Computed values

At the r2SCAN+rVV10 level, a 2-atom Ta cluster on hydroxylated monoclinic HfO<sub>2</sub>(-111), with 2.3 terminal OH and 2.3 bridging OH per nm² (lowest-energy configuration found, surface reaction allowed) (remark: it reacts with the surface, and a lower structure may well be missing) shows a shortest Ta-Ta distance in the cluster of 2.52 angstrom, a shortest distance to a surface H atom of 1.90 angstrom, a net Bader charge of the cluster of 2.16 e, a net spin magnetisation of the cluster by Hirshfeld partitioning of 0.0 μ_B and an adhesion energy from a single-point free-cluster reference at the supported geometry (positive if bound) of 7.56 eV.